Calculated properties

At the PBEsol level, tungsten at a substitutional site (WCo) in face-centered cubic cobalt metal shows an on-site magnetic moment of the solute of -0.4 Bohr magnetons and a defect-induced magnetic moment change ΔM of -6.5 Bohr magnetons. At the RPBE level, lithium at a substitutional site (LiFe) in bcc elemental iron (Im-3m) shows an on-site magnetic moment of the solute of 0.0 Bohr magnetons and a defect-induced magnetic moment change ΔM of -1.5 Bohr magnetons.